Computed values

1. Cs₂ZrMo₃O₁₂ (R32): r2SCAN theoretical Eg^dir 3.14 eV
2. CsAgMg₂Te₃ (P4₂/mmc): HSE06 theoretical Eg^dir 1.63 eV
3. CaFe₂GeO₆ (C2): r²SCAN+U theoretical Eg^dir 2.50 eV
4. LuCl₃ (P-31m): HSE06 theoretical Eg^dir 6.62 eV